First-principles data

Formula, Symmetry, Case, Theory, Remark, Result
tetragonal CsRb2KS2, P-4m2, -, r2SCAN, -, lattice constant a 5.510 Å; lattice constant c 7.790 Å; density 2.858 g/cm³; mean distance to the nearest neighbour 3.355 Å; shortest distance from K to its first shell of neighbours 3.314 Å; longest distance from K to its first shell of neighbours 3.314 Å
cubic HfRuNiAl, F-43m, -, r2SCAN, -, volume 14.6 Å³/atom
tetragonal Fe2Co, I4/mmm, at 16 gigapascals, HISS, -, lowest optical phonon at the zone centre (negative if imaginary) 287.4 cm⁻¹
cubic Li3SO4F, P-43m, -, TPSS, -, formation energy -2.01 eV/atom
orthorhombic In2GaSb3, Cmc2_1, -, PET-MAD-S 1.6 (machine-learned potential), -, formation energy -0.21 eV/atom
tetragonal YRu2Ga2B, P4/mmm, -, LDA, -, density of states within about 0.2 eV of the Fermi level 0.327 states/eV per atom
GeSi3C3Sn, R3m, -, r2SCAN+SOC, -, calculated band gap 0.00 eV
monoclinic K2LaBiSe4, P2/m, -, LDA, doubtful: it includes the strain energy of another functional's geometry, formation energy -1.29 eV/atom